DFT results

Formula & Symmetry & Case & Theory & Remark & Result \\
\hline
Sb4S3SeTe2 & - & neutral Te vacancy (VTe) (6-fold site) in a sheet, 20 atoms per supercell & DFT-PBEsol & doubtful & total magnetic moment per cell 0.211 μ_B; max. atomic spin moment ms 0.025 μ_B \\
rhombohedral MnTiO3 & #161 & neutral antisite Mn on the Ti sublattice (MnTi), relative to the pure elements, supercell of 40 atoms & DFT-PBE & - & energy of formation 4.18 eV \\